Simulation summary

When a P atom (in C4H10O3P; bonded to 3 O and C) of reacted BuPO3H2 (split into C4H10O3P (on Zr) and H (on O)) on monoclinic ZrO2(-111) hydroxylated to 4.5 bridged OH groups/nm² (coverage 0.75 per nm²) is calculated with HSE06 ΔSCF on r²SCAN+rVV10 geometries (remark: its lab check passed, but had no case like this; other products may be lower), the BE(P 2p3/2) relative to E_vac of the surface prior to adsorption (single-line experimental calibration) is 137.92 eV.
We ran r²SCAN ΔSCF on r²SCAN+rVV10 geometries on a P atom (in HP; bonded to H, and to 4 W of the surface) of reacted PH3 (split into HP (on W) and 2 × H (on W)) on adsorbate-free W (110) facet (coverage 0.88 per nm²) (remark: its lab check passed, but had no case like this; other products may be lower) and found that its P 2p3/2 core-level binding energy (CLBE, Fermi-level reference, aligned to one measured peak) is 129.20 eV.